Compound & Symmetry & System & expt. & Functional & Remark & Result \\
\hline
B2AsSb & No. 115 & +1.5% shear, axes [100] and [001] & - & PET-OMat-S (machine-learned potential) & - & energy relative to the unstrained cell 1.328 meV/atom; shear stress 1.684 GPa \\
SrAl2O4 & C2 & -0.75% biaxial strain in the (010) plane & - & r2SCAN & - & energy relative to the unstrained cell 0.733 meV/atom; mean in-plane stress, positive in tension -1.135 GPa \\
4H-silicon carbide & No. 186 & 10 GPa & SiC (4H, P63mc) at ambient pressure: band gap = 3.26 eV (300 K) & HSE06 & - & calculated band gap 3.2 eV \\
barium aluminum tantalate (Ba2AlTaO6) & No. 225 & - & - & optB88-vdW & doubtful: it includes the strain energy of another functional's geometry & formation energy -3.4 eV/atom \\
Ni2Sn & Fd-3m & - & - & HSE06 & - & lowest optical phonon at the zone centre (negative if imaginary) -42.44 cm⁻¹ \\
TaAu & No. 123 & - & - & EAM (force field) & doubtful: it relaxed to a cell whose proportions differ from the given one's by over 8% & volume 18 Å³/atom \\
TiPtAl2 & No. 123 & in the TiNiAl2 lattice & - & PBEsol & - & density of states within about 0.2 eV of the Fermi level 0.325 states/eV per atom; mean Fermi velocity 3.963 10⁵ m/s; Drude plasma energy (mean over directions) 3.637 eV; Drude plasma energy (in the basal plane) 3.372 eV; Drude plasma energy (along c) 4.116 eV; resistivity times mean free path, ρλ (mean over directions) 19.48 10⁻¹⁶ Ω m² \\
K2GeBr4 & No. 12 & biaxial ε∥ = -1%, (001) plane & - & r2SCAN & - & calculated band gap 2.7 eV \\
LuSbO4 & No. 65 & - & - & LDA & - & volume 12 Å³/atom \\
HfTeCl2 & R3m & - & - & PBEsol & - & hole mass (harmonic mean over directions) 0.523 m_e; shear modulus (Hill average) 26.00 GPa; Young's modulus (Hill average) 70.23 GPa; elastic constant C11 135.5 GPa; elastic constant C12 93.94 GPa \\
InGa4Al3N8 & No. 160 & - & - & r2SCAN+rVV10 & - & calculated smallest direct gap 1.460 eV \\
Na2ThSb2 & P-3m1 & - & - & PET-OMat-S (machine-learned potential) & - & bulk modulus 34 GPa \\